{"formula": "pristine RuAl(110)", "case": "In atom (in ClIn; bonded to Cl, and to 2 Ru of the surface) of reacted InCl3 (split into ClIn (on Ru) and 2 × Cl (on Al and Ru)), θ = 1.00 nm⁻²", "xc": "r2SCAN on r2SCAN+rVV10 geometries", "remark": "other products may be lower", "ground-state partial charge on In from Bader analysis [e]": 0.61, "final-state Bader charge of In, including the core-hole charge [e]": 0.73, "increase in the adsorbate's Bader electron population with the core hole (an overestimate of the charge transfer)": 0.88}
{"formula": "carborundum (SiC)", "sg": "P63mc", "case": "indium occupying the silicon site at a fault with the (4,1) stacking sequence on the (0001) plane, 4H polytype, Zhdanov stacking sequence running towards the silicon face, in the -1 charge state", "xc": "r2SCAN (VASP)", "QTAIM charge of In in the site adjacent to the fault plane [e]": 1.2, "distance from In on the site closest to the fault plane to its nearest C neighbor [angstrom]": 2.119, "In off-site displacement (site nearest the fault plane) [angstrom]": 0.00, "QTAIM charge of In at a site remote from the fault [e]": 1.2, "distance from In to its nearest C neighbor in the bulk-like region far from the fault [angstrom]": 2.121, "distance of the In atom from its ideal site in the bulk-like region far from the fault [angstrom]": 0.00}
{"formula": "indium gallium zinc oxide (InGaZnO4)", "sg": "P2/m", "case": "N_O-V_In pair, Ga and Zn ordered in rows, charge +2, on the In site with 6 O at 2.15 to 2.21 Å and the O site with 1 Ga at 1.94 Å and 3 In at 2.21 to 2.23 Å, atom: In with 6 O at 2.10 to 2.45 Å, 2.3 Å from the defect", "xc": "r2SCAN", "ground-state q_Bader(In) [e]": 1.91, "change in In Bader charge relative to the perfect crystal [e]": -0.03}
{"formula": "cubic indium sesquioxide", "case": "W_In-O_i pair, charge +3, on the In site with 6 O at 2.13 to 2.23 Å, atom: In with 6 O at 2.08 to 2.39 Å, 3.4 Å from the defect", "xc": "r2SCAN", "ground-state q_Bader(In) [e]": 1.93, "change in In Bader charge relative to the perfect crystal [e]": 0.00}
{"formula": "an extra In atom in amorphous Ta50Si20N30", "case": "relaxed from the largest voids, mean over sites", "xc": "r2SCAN", "remark": "a learned potential made the glass", "Bader effective charge of In at its stable site, positive for electron loss [e]": -0.16, "In Bader volume at the local minimum [Å3]": 19.3, "In magmom, relaxed site [Bohr magnetons]": 0.0, "first-neighbour distance of the In atom at its local energy minimum [angstrom]": 2.52}
{"formula": "indium interstitial in hydrogenated SiCN glass, 39 at.% hydrogen", "case": "charge state +3, ground-state site in each structural model, averaged over models", "xc": "r2SCAN", "remark": "the glass is a bond-switching model", "Bader partial charge of indium [e]": 1.48, "total spin moment of the cell [Bohr magnetons]": 0}
{"formula": "tetragonal rutile stannic oxide", "case": "In_Sn-Sb_Sn pair, charge 0, atom: In with 6 O at 2.11 to 2.19 Å, part of the defect", "xc": "r2SCAN", "ground-state q_Bader(In) [e]": 2.02}
{"formula": "one excess In atom in hydrogenated a-SiN at 20 at.% H", "case": "charge state +1, ground-state site in each structural model, averaged over models", "xc": "r2SCAN", "remark": "the glass is a bond-switching model; the guest binds to a flaw of the glass in some cells", "Bader partial charge of indium [e]": 0.77, "total spin moment of the cell [Bohr magnetons]": 0}
{"formula": "NH2/NH-terminated β-Si3N4(0001) with 6.0 NH2 nm⁻² and 6.0 NH nm⁻²", "case": "In atom (bonded to 3 Cl, and to N of the surface) of intact adsorbed InCl3, θ = 0.67 nm⁻²", "xc": "r2SCAN on r2SCAN+rVV10 geometries", "ground-state partial charge on In from Bader analysis [e]": 1.65, "final-state Bader charge of In, including the core-hole charge [e]": 2.02, "increase in the adsorbate's Bader electron population with the core hole (an overestimate of the charge transfer)": 0.19}
{"formula": "bare GaAs(110)", "case": "In atom (in C2H6In; bonded to 2 C, and to As of the surface) of reacted InMe3 (split into C2H6In (on As) and CH3 (on Ga)), coverage 0.74 per nm²", "xc": "r2SCAN on r2SCAN+rVV10 geometries", "remark": "other products may be lower", "ground-state partial charge on In from Bader analysis [e]": 1.07, "final-state Bader charge of In, including the core-hole charge [e]": 1.28, "increase in the adsorbate's Bader electron population with the core hole (an overestimate of the charge transfer)": 0.50}
{"formula": "pristine Rh(111)", "case": "In atom (in C2H6In; bonded to 2 C, and to 3 Rh of the surface) of the adsorbed product of the step InMe3 → InMe2* + Me*, θ = 1.01 nm⁻²", "xc": "r2SCAN on r2SCAN+rVV10 geometries", "remark": "the product may have lower forms", "ground-state partial charge on In from Bader analysis [e]": 0.97, "final-state Bader charge of In, including the core-hole charge [e]": 1.11, "increase in the adsorbate's Bader electron population with the core hole (an overestimate of the charge transfer)": 0.84}
{"formula": "one In atom on free-standing monolayer 1H-WSe2 with two neighbouring Se vacancies in the upper face", "case": "where it lands from below", "xc": "r2SCAN+rVV10", "Bader partial charge of indium [e]": 0.67, "μ_In (Hirshfeld) [Bohr magnetons]": 0.00, "total spin moment of the cell [Bohr magnetons]": 1, "closest In–Se distance [angstrom]": 2.95}
{"formula": "indium interstitial in amorphous Al3O3N", "case": "charge state +3, ground-state site in each structural model, averaged over models", "xc": "r2SCAN", "remark": "a learned potential made the glass", "Bader partial charge of indium [e]": 1.81, "total spin moment of the cell [Bohr magnetons]": 0}
{"formula": "NiAl", "sg": "Pm-3m", "case": "In on Ni's site", "xc": "r2SCAN", "partial charge on indium from Bader analysis [e]": -1.00, "local magnetic moment on In [Bohr magnetons]": 0.0, "defect relaxation volume [Å3]": 13.7, "nearest In–Al separation [angstrom]": 2.66, "nearest In–Ni separation [angstrom]": 2.84}
{"formula": "one In atom on free-standing monolayer 1H-MoS2 with O in place of one S of the upper face", "case": "where it lands from above", "xc": "r2SCAN+rVV10", "Bader partial charge of indium [e]": 0.82, "closest In–O distance [angstrom]": 2.27}
{"formula": "In atom occupying an Ru site in amorphous Ru50Ta50", "case": "average over sites", "xc": "r2SCAN", "remark": "a learned potential made the glass", "Bader partial charge of indium [e]": -0.06, "volume enclosed by the zero-flux surfaces around In [Å3]": 16.3, "magnetic moment of In [Bohr magnetons]": 0.0, "separation of the indium atom from its closest neighbor [angstrom]": 2.66}